First-principles data

rhombohedral LiInSn2Br6 (lithium indium tin bromide) [R3, #146] / r²SCAN+rVV10 / ΔE(VB1–VB2): 0.75 eV
tetragonal intermetallic Ta2Ni9Cu [P4/mmm, #123] / DFT-r2SCAN / average partial charge on tantalum by Bader partitioning: 1.36 e / average partial charge on nickel by Bader partitioning: -0.30 e / average partial charge on copper by Bader partitioning: 0.02 e
orthorhombic NaScP2S6 [Fdd2, #43] / DFT-HSE06 / calculated smallest valence-to-conduction band separation at the same k-point: 3.81 eV / calculated band gap with SOC: 3.76 eV
hexagonal intermetallic Hf3NiRh2Al3 [P-62m, #189] / DFT-r2SCAN / electron occupation of the 3p subshell per aluminum atom: 2.4 / centroid of the occupied Al 3p PDOS (EF = 0): -3.12 eV
rhombohedral ordered Mg0.25Zn0.75Rh [R-3m, #166] / DFT-r2SCAN / shear modulus μ: 77.7 GPa / modulus of elasticity: 203 GPa / Poisson's ratio ν: 0.31 / mass per unit volume: 9.64 g cm⁻³ / bulk modulus under hydrostatic loading: 175 GPa / elastic anisotropy index Aᵁ: 0.57
CaPd2AsP [I4mm] / DFT-r2SCAN / unscreened Drude plasma energy: 4.96 eV / minimum Drude plasma frequency over polarization directions: 4.38 eV / lowest plasmon energy: 14.53 eV / solar energy absorption of an opaque layer: 49 % / luminous transmittance of a 10 nm thick film: 37 % / hyperbolic bandwidth: 0.11 eV
monoclinic CsLiSi2O5 [P21, #4] / DFT-r2SCAN / nearest-neighbour Si–O distance: 1.57 angstrom / nearest-neighbour Li–O distance: 1.90 angstrom / nearest-neighbour Cs–O distance: 2.91 angstrom
Na2Ca3Br8 [C2/m] / r²SCAN + spin-orbit coupling / band gap Eg including spin-orbit coupling (r2SCAN): 5.20 eV